Computed values

With ωB97M-V//ωB97X-D3(BJ), we obtain for gaseous TiClI (name: chloroiodotitanium) (remark: not checked against measurements; probably a little low, as the bonds to iodine come out too short) a vertical electron affinity of 1.25 eV. With ωB97M-V//ωB97X-D3(BJ), we obtain for gaseous MoI (name: molybdenum monoiodide) (remark: not checked against measurements; probably a little low, as the bonds to iodine come out too short) a vertical electron affinity of 1.18 eV and an anion vertical detachment energy of 1.44 eV. With r2SCAN-D4//ωB97X-D3(BJ), we obtain for gaseous CrS2 (name: chromium disulfide) (remark: not checked against measurements; the double hybrid and the other functionals disagree) a vertical electron affinity of 2.90 eV and an adiabatic electron affinity of 3.10 eV. Calculations on gaseous Cl2 (name: chlorine) with r2SCAN-D4//ωB97X-D3(BJ) (remark: not checked against measurements) yield a vertical electron affinity of 0.90 eV and an anion vertical detachment energy of 4.22 eV.